DFT results

Q: What does PBE+D3(BJ) give for a nanosheet of monoclinic HfPtS4 (P2/m) (1-layer-thick film) (remark: doubtful: the cell's symmetry or starting geometry may have kept it from a lower structure)?
A: The ionisation energy is 6.02 eV.

Task: estimate the HSE06@PBE result for a nanosheet of monoclinic Bi2InSbTe3Se3 (Cm) (1-layer-thick film) (remark: doubtful).
Answer: ionisation energy 5.65 eV

Q: What does DFT-LDA give for a (010)-oriented monoclinic Cd3SSeTe surface (Cm) (4.4 Å slab)?
A: The ionisation energy is 5.91 eV.

Q: What does DFT (PBE) give for a (11-20)-oriented rhombohedral ordered K0.5Na0.5F surface (R-3m) (8.7 Å slab)?
A: The ionisation energy is 5.80 eV.

Task: estimate the DFT (PBEsol) result for a (11-20)-oriented rhombohedral Pb5S2Se2Te surface (R-3m) (8.6 Å slab).
Answer: ionisation energy 4.72 eV

Q: What does r2SCAN meta-GGA give for a nanosheet of Bi2Sb4Te6Se3?
A: The ionisation energy is 5.36 eV.

Task: estimate the HSE06 hybrid DFT result for the (100) surface of AgCu2Cl3 (I-4m2) (7.5 Å film).
Answer: ionisation energy 6.36 eV

Q: What does PBEsol+D3 give for a nanosheet of monoclinic In4Te2SeS (Cm) (1-layer-thick film) (remark: doubtful)?
A: The ionisation energy is 5.27 eV.